Simulation summary

monoclinic Sn₃GeO₄ (space group Cm, no. 8), at 8 GPa by HSE06@PBE → computed energy gap 1.63 eV